An O atom (bonded to 2 In and 1 Ga; 3.39 Å from the defect) at interstitial H (charge -1; as a hydroxyl; nearest metals Ga at 2.7 Å, Zn at 2.7 Å, In at 2.9 Å, In at 2.9 Å and In at 3.1 Å) in amorphous In-Ga-Zn oxide (In:Ga:Zn = 2:2:1) was studied in r2SCAN (remark: not checked against measurements; a learned potential made the glass; metals trap two of the electrons, and in HSE06 such forms are almost never as stable as charge +1; without the cell's charged background, about 0.2 eV higher per unit of positive charge; with the core hole its sign may differ), where its initial-state O 1s binding energy relative to the average for oxygen in the defect-free film equals -0.01 eV and its change in the atom's initial-state O 1s binding energy on introducing the defect equals 0.19 eV.
A Cl atom (in ClMoO2; bonded to Mo) of the adsorbed product of the step O-H* + MoO2Cl2 → O-MoO2Cl* + HCl on (111) surface of TiN with a full oxygen overlayer where the next nitrogen layer would lie and hydrogen on every third oxygen atom (coverage 1.08 × 10¹⁴ cm⁻²) was studied in r2SCAN on r2SCAN+rVV10 geometries (remark: an idealized termination; the product may have lower forms), where its Q_Bader of Cl (ground state) equals -0.47 e, its Bader charge on Cl in the core-hole state, including the charge of the hole equals 0.05 e and its Bader electron gain ΔN of the adsorbate in response to core ionization (overestimates the transferred charge) equals 0.84.
Within LAK on r2SCAN geometries, an O atom (neighbours Ga at 1.87 Å (which has 3 O), In at 2.12 Å (6 O), In at 2.21 Å (6 O); 3.26 Å from the defect) at an O vacancy holding one H (charge 0; as H on metal; the missing O was bonded to 2 Ga and 1 Zn; nearest metals Zn at 1.8 Å, Ga at 1.9 Å, Ga at 1.9 Å, Zn at 3.2 Å and In at 3.3 Å) in amorphous InGaZnO4 (remark: not checked against measurements; a learned potential made the glass; it may ionize in a larger cell; this form is never the stable one in HSE06) is found to have an isotropic ¹⁷O hyperfine constant a_iso of -56.1 MHz, a principal ¹⁷O HFCC (smallest in magnitude) of -49.7 MHz, a ¹⁷O hyperfine principal value (intermediate in magnitude) of -50.0 MHz and a principal value of A(¹⁷O) with the largest magnitude of -68.6 MHz.
the post-reaction complex of the ligand exchange ZrF4 + Si2H6 → ZrHF3 + SiH3SiH2F in the gas phase (total electron spin 0) was studied in PW6B95-D3(BJ)//ωB97X-D3(BJ) (remark: not checked against measurements), where its H_rel (298 K, separated reactants as zero) equals 59.4 kJ/mol.
The reaction OH(surface) + 1/2 Cl2(g) → Cl(surface) + 1/2 O2(g) + 1/2 H2(g) on Si0.5Ge0.5(100), with OH on each dimer's Si and H on its Ge, on alternate sides of the row, after replacing 3.3 OH per nm² by Cl (1.23 nm² surface cell) was studied in r2SCAN+rVV10 (remark: this method missed its lab check on metals; one random arrangement of the alloy), where its mean energy of reaction for building up this coverage from zero equals 1.30 eV.
Within r2SCAN+rVV10, Mo on W(110) in pseudomorphic registry (2 ML) is found to have a work function, φ of 4.67 eV, a shortest distance between the first layer and substrate W atoms of 2.74 Å, a Bader charge q per atom, first atomic layer of 0.11 e, an absolute Hirshfeld spin moment per atom of the top layer of 0.00 Bohr magnetons and an E_d − E_F of the surface layer of -0.19 eV.
Within PBEsol, a (001) superlattice of rutile TiO2 and SiO2 (1 and 3 cation planes in turn, stress-free, space group Cmmm, the ideal rutile cell's axes a ≤ b, single domain at 0 K and fixed strain) (remark: the same calculation in r2SCAN+rVV10 missed its lab check; undoped rutile TiO2 comes out much too soft) is found to have a lowest eigenvalue of ε(0) of 16.6, an intermediate principal value of the static permittivity tensor of 20.8 and a largest principal zero-frequency dielectric constant of 34.5.
interstitial C at the Σ17 (1 -5 5)/(-7 -1 1) asymmetric grain boundary (61.9°) in fluorite CoSi2 (site ranked 56 of 107 by stability with a machine-learned interatomic potential (1 = most stable), 0.99 solute atoms/nm²) was studied in r2SCAN + Landauer transport (remark: this method missed its lab check on pure metals' clean boundaries; may depend on the cell's size; may not be converged), where its change in specific resistance relative to the clean grain boundary equals 0.040 fΩ m², its specific resistance equals 3.00 fΩ m², its mean electron reflectivity seen from the (1 -5 5) grain equals 70.7 %, its mean electron reflectivity seen from the (-7 -1 1) grain equals 70.4 % and its specific Landauer conductance (per unit area) equals 0.2348 ×10¹⁵ S/m².
Within HSE06//r2SCAN+rVV10, a single Pt adatom on bare InP(110) (remark: the same calculation in r2SCAN+rVV10 missed its lab check on barriers; the adatom is metastable, as it's lower once it enters or rearranges the surface; it may sink or react before it hops) is found to have a ΔE_hop, easy direction of 0.750 eV and a surface migration energy by the hopping mechanism, second easiest direction of 0.985 eV.
AlMeCl2 adsorbed on hydroxylated monoclinic HfO2(-111), with 2.3 terminal OH and 2.3 bridging OH per nm² (coverage 0.76 per nm², intact) was studied in RPBE-D3//r2SCAN+rVV10 (remark: not checked against measurements; counts from the monomer, though the vapour can be largely dimers; a bond of the surface opens), where its energy of adsorption, negative when adsorption is favorable equals -2.46 eV.
Within ωB97M-V/SMD//B3LYP-D4 with 12 explicit outer waters, Pb(C3H4N2)(H2O)5²⁺ (aq) (pentagonal pyramidal, singlet, ligand bound by 1 ring N, protonated at ring N; ligand, in any protonation state: pyrazole) is found to have a total intrinsic atomic orbital (IAO) charge on the outer waters of 0.41 e.
Within ωB97X-D3(BJ), the transition state of the gas-phase silylation In(CH3)3 + SiHCl3 → In(SiCl3)(CH3)2 + CH4 (singlet path) is found to have a bond-forming H···C distance of 1.54 Å and a MBO of the forming H–C bond of 0.35.